Simulation summary

Ti(CO3)2 (space group P21/c) by r²SCAN+rVV10 → bulk modulus B 44 GPa
SrLa2Al2O7 (space group Cmcm) by r²SCAN → bulk modulus B 177 GPa [experimental value: SrLa2Al2O7 (I4/mmm): bulk modulus 137 GPa]
Mg2MnWO6 (space group R3) by r²SCAN+rVV10 → bulk modulus B 151 GPa
TaNbO4 (space group C2/m) by r²SCAN → bulk modulus B 219 GPa
Ca2Zr7O16 (space group R-3) by r²SCAN → bulk modulus B 184 GPa
S2O5F2 (space group P-421c) by r²SCAN+rVV10 → bulk modulus B 13 GPa
FeTaO4 (space group I41md) by r²SCAN → bulk modulus B 220 GPa
Ca3Bi2O (space group Pbam) by r²SCAN+rVV10 → bulk modulus B 41 GPa